compound	space group	system	method	remark	result
NiCo(001) surface	Fd-3m	film 5.2 angstroms in thickness	PBEsol	-	density of states within about 0.2 eV of the Fermi level 1.440 states/eV per atom; spin polarisation near the Fermi level -74.42 %; largest spin moment on one atom 1.913 μB
CrGeTe2	Pnnm	-	PBEsol	-	density of states within about 0.2 eV of the Fermi level 0.276 states/eV per atom; spin polarisation near the Fermi level 94.06 %; largest spin moment on one atom 3.649 μB
L10 NiFe	P4/mmm	(101) surface, 12.3 Å film	WC	-	density of states within about 0.2 eV of the Fermi level 0.830 states/eV per atom; spin polarisation near the Fermi level -54.57 %; largest spin moment on one atom 2.821 μB
Au (gold)	-	(001) slab, around 12 angstroms thick, outermost gold swapped out for niobium	LDA (VWN)	-	density of states within about 0.2 eV of the Fermi level 1.456 states/eV per atom
NbAsP	-	(100) film, about 8 Å thick (on the ordered crystal's own axes), with Sb for the outermost As	LDA	-	density of states within about 0.2 eV of the Fermi level 0.468 states/eV per atom
TaWC	P3m1	(11-20) surface, 6.1 Å film	PBE	-	density of states within about 0.2 eV of the Fermi level 0.723 states/eV per atom
RuPd2NiGe2	P-4m2	-	r2SCAN	-	density of states within about 0.2 eV of the Fermi level 0.739 states/eV per atom
Si2CGe(11-20) surface	R3m	film 6.9 angstroms in thickness	PBE	-	density of states within about 0.2 eV of the Fermi level 0.290 states/eV per atom
NiCoSi	F-43m	-	PBE	-	density of states within about 0.2 eV of the Fermi level 1.504 states/eV per atom; mean Fermi velocity 1.987 10⁵ m/s; spin polarisation near the Fermi level -62.57 %; largest spin moment on one atom 1.164 μB
IrCoGeSi	P21	(001) surface, 9.6 Å film	LDA	-	density of states within about 0.2 eV of the Fermi level 0.764 states/eV per atom
ScSrSi4(100) surface	I-4m2	film 4.2 angstroms in thickness	r2SCAN	doubtful	density of states within about 0.2 eV of the Fermi level 0.393 states/eV per atom
Ta (elemental tantalum)	Im-3m	(001) facet, film 10.0 angstroms in thickness	revPBE+SOC	-	density of states within about 0.2 eV of the Fermi level 0.917 states/eV per atom
ZnLi2(11-20) surface	R3m	film 8.5 angstroms in thickness	PBE+D4	-	density of states within about 0.2 eV of the Fermi level 0.464 states/eV per atom
face-centered cubic iridium(001) surface	-	film 15.3 angstroms in thickness	optB86b-vdW	-	density of states within about 0.2 eV of the Fermi level 1.057 states/eV per atom
In2PSb(11-20) surface	R-3m	film 4.0 angstroms in thickness	PBEsol	doubtful	density of states within about 0.2 eV of the Fermi level 0.303 states/eV per atom
BiSn(001) surface	Cmce	film 13.0 angstroms in thickness	r2SCAN	doubtful	density of states within about 0.2 eV of the Fermi level 0.452 states/eV per atom
MnS2 (manganese disulphide)	Fd-3m	(001) facet, film 9.3 angstroms in thickness	PBEsol	-	density of states within about 0.2 eV of the Fermi level 0.464 states/eV per atom; spin polarisation near the Fermi level -5.47 %; largest spin moment on one atom 2.625 μB
AuCuTe	Cmcm	-	PBEsol	-	density of states within about 0.2 eV of the Fermi level 0.228 states/eV per atom
InPt4Sb(010) surface	C2/m	film 4.0 angstroms in thickness	r2SCAN	-	density of states within about 0.2 eV of the Fermi level 0.491 states/eV per atom
La2SbBi(11-20) surface	R-3m	film 9.2 angstroms in thickness	PBEsol	doubtful	density of states within about 0.2 eV of the Fermi level 0.239 states/eV per atom
TiHfN(010) surface	Cmmm	film 15.1 angstroms in thickness	PBEsol	-	density of states within about 0.2 eV of the Fermi level 0.755 states/eV per atom
beta-Sn-type indium monoantimonide(100) surface	-	film 17.4 angstroms in thickness	PBEsol	-	density of states within about 0.2 eV of the Fermi level 0.434 states/eV per atom
Ni2Co3	C2/m	-	WC	-	density of states within about 0.2 eV of the Fermi level 0.970 states/eV per atom; spin polarisation near the Fermi level -66.92 %; largest spin moment on one atom 1.684 μB
tetra-auricupride (CuAu)	-	(110) facet, film 8.0 angstroms in thickness	WC	doubtful	density of states within about 0.2 eV of the Fermi level 0.221 states/eV per atom